Calculated properties

## quartz (SiO2) (space group P3221, trigonal), B_Si–N_O complex, charge -1, spin 1/2, about C1 symmetry, nucleus: O with 2 Si at 1.60 to 1.63 Å, 2.73 Å from the atom with the most spin, the higher in isotropic coupling's size of 2 such
DD-PBE0 on HSE06 geometries results
¹⁷O A_iso: -6.31 MHz
A_dip(¹⁷O) (A∥ = A_iso + 2A_dip): -4.61 MHz
¹⁷O quadrupole coupling constant: -5.44 MHz
local spin population from Voronoi analysis: 0.024 electrons